DFT results

Compound; Symmetry; System; Functional; Remark; Result
vacancy-compensated Lu-doped Pca2₁ ZrO2, Lu on 6.25% of cation sites and vacancies on 1.56% of O sites; -; stress-free, one quasi-random Zr30Lu2O63 cell, uniform polarization reversal with oxygen crossing the cation planes, through Pbcm; HSE06 on r2SCAN+rVV10 geometries; -; calculated energy band gap (at the transition state) 4.56 eV
Ge; -; carbon in an interstitial position (C_i), net spin 1 μB at charge +1 and 0 μB at charge 0; DFT-r2SCAN; "the spin is unsure; such values missed their lab check"; emission bandwidth at 0 K for electron capture by a center of charge +1 0.06 eV
gas-phase conversion of SiH2Cl2 to SiH2ClOCH(CH3)2 via protonolysis by CH3CH(CH3)OH with release of HCl; -; -; ωB97M-V//ωB97X-D3(BJ); -; "κ_Eck at 100 °C for the highest-lying TS 1; κ_Eck at 200 °C for the highest-lying TS 1; κ_Eck at 300 °C for the highest-lying TS 1; κ_Eck at 400 °C for the highest-lying TS 1"
the reaction Ru(Me-amd)2(CO)2* → Ru(CH3NC(CH3)NCH2)(Me-amd)(CO)2* + H* on Ru(0001) precovered with 10.1 H per nm²; -; 1.59 nm² cell, Me-amd: N,N'-dimethylacetamidinate; RPBE//rev-vdW-DF2; "the search may have missed a lower arrangement of the layer; it binds differently on the clean surface"; change in apparent activation energy relative to the clean surface, both measured from the gas phase 0.99 eV
amorphous In-Ga-Zn oxide (In:Ga:Zn = 2:3:1); -; "In atom (bonded to 5 O; to 6 O without the defect; 2.83 Å from the defect) at an O vacancy holding one H (charge -1; as H on metal; the missing O was bonded to 2 In, 1 Ga and 1 Zn; nearest metals In at 1.5 Å, In at 1.8 Å, In at 2.6 Å, In at 2.8 Å and Ga at 3.4 Å)"; LAK on r2SCAN geometries; "such values missed their lab check, which had only other elements; a learned potential made the glass; metals trap two of the electrons, and in HSE06 such forms are almost never as stable as charge +1"; ¹¹⁵In quadrupolar coupling constant C_Q -219 MHz
one Ti atom on free-standing graphene with a divacancy whose 4 rim atoms are replaced by N and O in turn; -; -; HSE06+rVV10 on r2SCAN+rVV10 geometries; "not checked against measurements; leaving the opening costs more"; cross-layer diffusion barrier starting at the landing site 0.41 eV
bare C54-TiSi2(001); -; "reaction Hf(NEtMe)4 → Hf(NEtMe)3* + NEtMe* (with further changes of bonds; Hf(NEtMe)4 = tetrakis(ethylmethylamido)hafnium), 1.57 nm² cell"; RPBE//r2SCAN+rVV10; "r2SCAN+rVV10 missed its lab check on barriers; includes a rearrangement of the surface; its electronic state is in doubt; other bonds change too; the saddle may be that of another motion; the slab has a lower form"; activation barrier from the adsorbed state 0.49 eV
gas-phase dissociative ionization e⁻ + CMe4 → CH2tBu + H⁺ + 2 e⁻; -; parent molecule: neopentane; ωB97M-V//ωB97X-D3(BJ); -; thermochemical threshold E_th(0 K) 17.80 eV
B-Nb2O5; -; ruthenium incorporated on the niobium sublattice (Ru_Nb); r2SCAN with HSE06 band edges; such peaks were too low in GaN; photoluminescence peak energy for radiative recombination of a conduction-band electron with the defect in charge state +1 1.91 eV
a (100) superlattice of anatase TiO2 and HfO2; -; 1 and 1 cation planes in turn, stress-free, space group P21/m, the ideal anatase cell's axes, single domain at 0 K and fixed strain; DFT-PBEsol; the same calculation in r2SCAN+rVV10 missed its lab check; "average static permittivity ⟨ε_s⟩ 30.7; out-of-plane static relative permittivity 22.3; ε_s along a 22.5; static dielectric constant along b 52.0; static dielectric constant along c 17.5"
amorphous In-Ga-Zn oxide (In:Ga:Zn = 4:2:3); -; "O atom (bonded to 3 In and 1 Zn; 3.39 Å from the defect) at an O vacancy holding two H (charge +2; as one H on metal and a hydroxyl; the missing O was bonded to 3 In; nearest metals In at 2.0 Å, In at 2.2 Å, In at 2.2 Å, Ga at 3.0 Å and Zn at 3.1 Å)"; HSE06 on r2SCAN geometries; "such values missed their lab check; a learned potential made the glass"; ¹⁷O quadrupole coupling constant (C_Q) -2.98 MHz
amorphous InGaO_x (In/Ga = 1/2); -; O atom (bonded to 2 In and 1 Ga at 1.95 to 2.27 Å), defect-free, quenched sample 1; LAK on r2SCAN geometries; "such values missed their lab check; a learned potential made the glass"; ¹⁷O quadrupole coupling constant (C_Q) 4.88 MHz
Et2O adsorbed on hydroxylated α-Al2O3(0001), with 15.3 bridging OH per nm²; -; coverage 0.73 per nm², intact; ωB97M-V//r2SCAN+rVV10; not checked against measurements; ΔE_ads (negative means binding) -0.70 eV
transition state of the gas-phase reaction MoOF4 + HOSiH2OSiH2OH → Mo(OSiH2OSiH2OH)(OH)F4; -; "singlet path; path: proton relay through the neighboring OH; second reactant: a molecular model of a pair of neighbouring silanols; surface modeled: silica"; ωB97X-D3(BJ); -; "H-O distance (shorter breaking bond) 1.08 Å; H-O Mayer bond order (shorter breaking bond) 0.69; H-O distance (longer breaking bond) 1.82 Å; H-O Mayer bond order (longer breaking bond) 0.07; Mo-O distance (forming bond) 1.98 Å; MBO of the forming Mo–O bond 0.69"
nitrogen-on-oxygen substitutional defect in amorphous indium-gallium-zinc oxide (In:Ga:Zn molar ratio of 2:1:2); -; at an O site originally bonded to Zn at 2.01 Å, In at 2.08 Å, In at 2.19 Å, In at 2.24 Å; HSE06 (relaxed in HSE06); "a learned potential made the glass; not checked against measurements, and a related check on crystals missed; one site in one model"; effective correlation energy U_eff -0.82 eV
beta-Ga2O3; -; hafnium–nitrogen complex (Hf_Ga–N_O), charge 0, at a 4-fold site of O and a 6-fold site of Ga, C1 symmetry, local vibrational mode: the only one, mainly a stretch of Ga-N; DFT-r2SCAN; "its lab check passed, but had no case like this; may lie within the host's longitudinal optical band"; "harmonic vibrational frequency 841 cm^-1; ν̃_harm (¹⁴N → ¹⁵N at the defect's N) 823 cm^-1; harmonic LVM frequency (one oxygen close to the defect as ¹⁸O instead of ¹⁶O) 837 cm^-1"
the aqueous cleavage of the Si-C bond of Si(OH)3-CH2SiH3 (a cluster model of SiC or SiCO) by two HF; -; 3 further explicit waters, etchant at 1 mol/L, its parts already together, associative path; LC-ωPBE-D3(BJ)/SMD//B3LYP-D4; this method missed its lab check; "Gibbs free energy of the reactant complex relative to the separated reactants at 25 °C 24.5 kJ mol⁻¹; first transition-state free energy referenced to the reactants at infinite separation (silicon–fluorine bond formation, 25 °C) 66.0 kJ mol⁻¹; free energy of the adduct intermediate relative to the isolated reactants at 25 °C 60.5 kJ mol⁻¹; Gibbs energy of the Si–C cleavage/H-transfer transition state (TS2) at 25 °C measured from the reactants at infinite separation 168.6 kJ mol⁻¹; ΔG of the product complex vs. separated reactants (25 °C) -69.2 kJ mol⁻¹"
Si; Fd-3m; Hf on Si's site at the intrinsic stacking fault on (111), charge 0; HSE06 on r2SCAN geometries (VASP); "not checked against measurements; a lower structure may be missing"; "ΔE_seg (site adjacent to the fault plane, nearest position, negative = segregation favored) -0.321 eV; segregation energy at the lowest-energy site near the fault (negative = bound) -0.342 eV"
gas-phase CdBr homolysis to Cd and Br; -; -; PBE0-D3(BJ)//ωB97X-D3(BJ); not checked against measurements; bond cleavage energy at 0 K 1.60 eV
the gas-phase ligand exchange Pt(MeCp)(CH3)3 + Al(CH3)3 → Pt(CH3)4 + Al(MeCp)(CH3)2; -; -; PW6B95-D3(BJ)//ωB97X-D3(BJ); not checked against measurements; enthalpy of reaction at 298 K 122.6 kJ mol⁻¹
gas-phase oxidative addition MoCp2 + HI → MoHCp2I; -; -; PBE0-D3(BJ)//ωB97X-D3(BJ); the same calculation in ωB97M-V missed its lab check on transition metals' reaction enthalpies; enthalpy of reaction at 298 K -190.9 kJ mol⁻¹
aminated monoclinic HfO2(001), with 3.8 bridging NH2 and 3.8 bridging OH per nm²; -; etch step *Hf + *OH + HF(g) + NH3(g) → *Hf-F + H2O(g) + NH3(g) (HF turning OH into H2O, with NH3 as the proton's relay), 1.06 nm² cell; transition-state theory on rev-vdW-DF2//r2SCAN+rVV10; "not checked against measurements; the barrier may be largely the molecule's release from another site; the products lie above the transition state; the surface is metastable, as it has a lower form"; "log10 k (k in s⁻¹) at 25 °C, starting from the adsorbed state 5.4; log10 k (k in s⁻¹) at 250 °C, starting from the adsorbed state 8.5; log10 k (k in s⁻¹) at 600 °C, starting from the adsorbed state 10.1"
gas-phase dissociation RuMeF3 → RuMeF2 + F; -; -; B2GP-PLYP-D3(BJ)//ωB97X-D3(BJ); "not checked against measurements; a ground state's spin is unsure"; bond cleavage energy at 0 K 3.20 eV
tetragonal rutile SnO2; -; silicon in an interstitial position (Si_i); r2SCAN with HSE06 band edges; "a lower state may be missing; an unsure finite-size correction; the host's gap may be too narrow; the carriers probably lie mostly on the host's atoms"; "(3+/4+) thermodynamic transition level above the valence band edge 2.63 eV; (3+/4+) thermodynamic transition level below the conduction band edge 0.22 eV; (+/3+) thermodynamic transition level above the valence band edge 2.78 eV; (+/3+) thermodynamic transition level below the conduction band edge 0.07 eV"
Si-doped polar orthorhombic (Pca2_1) HfO2 with Si on 3.12% of the cation sites and uncompensated vacancies on 3.12% of the O sites; -; stress-free, one quasi-random Hf31SiO62 cell, lowest unconstrained path found for polarization reversal in 32 formula units; r2SCAN+rVV10; the saddle is unconfirmed; "average volume per cation in the transition-state structure 32.94 Å³; calculated energy band gap (at the transition state) 1.54 eV"
neutral Ne atom interacting with a neutral Mg atom in vacuum; -; lowest electronic state found, classical scattering by the repulsive part of the potential, Ne striking Mg at rest, by laboratory energy; scalar-relativistic r2SCAN; not checked against measurements; "nuclear stopping cross-section ε_n at an incident energy of 183 eV 206 eV Å²; nuclear stopping cross-section ε_n at an incident energy of 549 eV 314 eV Å²; nuclear stopping cross-section ε_n at an incident energy of 1830 eV 422 eV Å²; nuclear stopping cross-section ε_n at an incident energy of 5491 eV 503 eV Å²"
orthorhombic Mo2Ni6P3; Pmmn, orthorhombic; r2SCAN structure, axes a < c < b; LAK; -; specific Sharvin conductance, (111) plane 0.374 ×10¹⁵ S/m²
zinc-blende SiGe; -; rhenium incorporated on the silicon sublattice (Re_Si), an ordered alloy, net spin 1 μB at charge 0 and 0 μB at charge -1; r2SCAN + one-dimensional multiphonon theory with HSE06 coupling; "from an extrapolated curve; other routes probably dominate; such values missed their lab check badly, and real capture can be far faster"; hole trapping cross-section at 300 K, direct multiphonon mechanism, trap charge -1 before capture 9.1e-21 cm²
the gas-phase dissociation CH3C≡CH → C2H + CH3; -; parent molecule: propyne; B2GP-PLYP-D3(BJ)//ωB97X-D3(BJ); not checked against measurements; bond cleavage energy at 0 K 5.48 eV
H atom transfer from adsorbed CH2CNH to the Si-terminated TaSi2(10-12) surface, leaving CH2CN*; -; -; optB88-vdW//rev-vdW-DF2; the same calculation in rev-vdW-DF2 missed its lab check; "E_a from the adsorbed reactant 1.24 eV; energy of the activated complex relative to the reactant in the gas phase -1.17 eV"
amorphous InGaZnO4 quenched at 3 K/ps; -; O atom (neighbours Ga at 1.84 Å (which has 4 O), Ga at 1.87 Å (4 O), Zn at 1.97 Å (4 O)), defect-free, quenched sample 4; DFT-r2SCAN; "not checked against measurements; a learned potential made the glass"; O 1s BE shift (initial state only) vs. mean O BE of the defect-free film 0.45 eV
Si-Si cleavage reaction between F⁻(aq) and the Si(SiH3)2F-SiH3 cluster model of silicon; -; 3 further explicit waters, etchant at 1 mol/L, associative path; LC-ωPBE-D3(BJ)/SMD//B3LYP-D4; this method missed its lab check; "Gibbs free energy of the reactant complex relative to the separated reactants at 25 °C 30.8 kJ mol⁻¹; relative Gibbs energy of intermediate 1 (adduct, 25 °C, separated reactants = 0) 14.3 kJ mol⁻¹; relative free energy of the bond-cleaved second intermediate bearing a new group on its center (25 °C, sum of isolated reactants set to zero) 86.5 kJ mol⁻¹; Gibbs free energy change from the separate reactants to transition state 3 (forming the Si–O bond and transferring H) at 25 °C 95.3 kJ mol⁻¹; ΔG of the product complex vs. separated reactants (25 °C) -69.3 kJ mol⁻¹"